Crystal, System, Method, Remark, Result
the aqueous cleavage of the Si-Si bond of Si(SiH3)(OH)2-SiH3 (a cluster model of silicon) by OH⁻, "4 further explicit waters, etchant at 1 mol/L, associative path", ωB97M-V/SMD//B3LYP-D4, this method missed its lab check, "Δ‡G at 25 °C (greatest increase from the reactants or any preceding local minimum) 53.0 kJ mol⁻¹; log10 of the reaction rate per bond in 1/s from the Eyring equation at 25 °C with 1 M etchant 3.5; log10 of the bimolecular Eyring rate constant per bond (L mol⁻¹ s⁻¹, 25 °C, dilute limit) 7.2"
the aqueous cleavage of the Ge-Si bond of Ge(SiH3)(OH)2-SiH3 (a cluster model of SiGe) by water, "1 further explicit water, in pure water, direct path with no adduct", PBE0-D3(BJ)/SMD//B3LYP-D4, this method missed its lab check; ωB97M-V's barriers for Ge and SiGe are far above those from measured etch rates, Δ‡G at 25 °C (greatest increase from the reactants or any preceding local minimum) 161.5 kJ mol⁻¹; log10(k_Eyring/s⁻¹) per bond at 25 °C in pure water -15.5
the aqueous cleavage of the Si-N bond of Si(NH2)3-NH2 (a cluster model of silicon nitride) by acid hydrolysis with H3O⁺, "no further explicit waters, etchant at 1 mol/L, associative path", LC-ωPBE-D3(BJ)/SMD//B3LYP-D4, this method missed its lab check; with so few waters the barrier may be far off; ωB97M-V's Si-N barriers are far below those from measured etch rates, Δ‡G at 25 °C (greatest increase from the reactants or any preceding local minimum) 59.7 kJ mol⁻¹; log10 of the reaction rate per bond in 1/s from the Eyring equation at 25 °C with 1 M etchant 2.3
aqueous oxidation of the Ge-Ge bond of GeH3-GeH3 (a cluster model of germanium) by peracetic acid with HF, "3 extra waters included explicitly, relative to the preassociated etchant at 1 M, single-step oxidation path", r²SCAN-D4/SMD//B3LYP-D4, "this method missed its lab check; B3LYP-D4 and ωB97M-V disagree, so the saddle may be misplaced; ωB97M-V's barriers for Ge and SiGe are far above those from measured etch rates", Δ‡G at 25 °C (greatest increase from the reactants or any preceding local minimum) 95.7 kJ mol⁻¹; decadic logarithm of the Eyring–Polanyi rate per bond in s⁻¹ at 25 °C with the pre-formed etchant complex at 1 mol dm⁻³ -4.0